Computed values

When NaCu2SbS4 (I-42m) is calculated with PET-MAD-S 1.6 (machine-learned potential), the V/N is 22 Å³ per atom.

We ran SevenNet-l3i5 (machine-learned potential) on CsAgAu2Se2 (C2/c) and found that its speed of sound (shear waves, polycrystal) is 0.695 km s⁻¹ and its elastic Debye temperature θ_D is 70.61 K.

When BaZrPI (R3m) is calculated with PBEsol, the calculated bandgap energy is 0.0 eV.

We ran PBEsol on Mg3Y4Fe2 (P2/m) and found that its polycrystalline P-wave velocity is 4.304 km s⁻¹, its speed of sound (shear waves, polycrystal) is 2.347 km s⁻¹ and its elastic Debye temperature θ_D is 272.5 K.